Computed values

When Na2RuBr6 (R-3) is calculated with r2SCAN+rVV10, the E_f is -1.18 eV per atom.
We ran DFT (r2SCAN) on K6Cd3O (C2/m) and found that its E_f is -0.35 eV per atom.
We ran r2SCAN-L on CsRb3Se2 (P-4m2) and found that its E_f is -1.20 eV per atom.
When CsK₂F₃ (P3̄m1) is calculated with WC, the E_f is -2.87 eV per atom.
When SrMg₄Ge₃ (P4/mmm) is calculated with DFT (r2SCAN), the E_f is -0.46 eV per atom.
We ran DFT (PBEsol) on RbNaPdC₂ (P3m1) and found that its E_f is 0.14 eV per atom.
We ran DFT (r2SCAN) on Ti2Pd2GeSi (R3m) and found that its E_f is -0.69 eV per atom.
We ran PET-OMat-S (machine-learned potential) on Li₄Ge₄As₃P (R3m) and found that its E_f is -0.32 eV per atom.
We ran DFT (PBEsol) on RbMgBiBr₆ (P312) and found that its E_f is -1.38 eV per atom.
We ran hybrid DFT (HSE06) on Al5P3Sb2 (R3m) (remark: doubtful: it includes the strain energy of another functional's geometry) and found that its E_f is -0.46 eV per atom.
We ran hybrid DFT (HSE06) on CaCu₂As₂ (I4/mmm) (remark: doubtful: it includes the strain energy of another functional's geometry) and found that its E_f is -0.56 eV per atom.
When SrZnO2 (P3121) is calculated with DFT (r2SCAN), the E_f is -2.30 eV per atom.